Simulation summary

r2SCAN+rVV10//rev-vdW-DF2 predicts that conversion of surface-bound cyclo[C(CHCH)CCHCHCHCH] to cyclo[C(CCH)CCHCHCHCH] by O adatoms, with OH* as co-product, on Ru(10$\bar{1}$5) (remark: the same calculation in rev-vdW-DF2 missed its lab check) has an activation barrier from the separately adsorbed reactants of 1.46 eV.

RPBE//rev-vdW-DF2 gives CH$_{2}$C(O)CHC(CH$_{2}$)O* + O* → CH$_{2}$C(O)CHC(CH)O* + OH* on Mo(111) an activation barrier from the separately adsorbed reactants of 1.28 eV.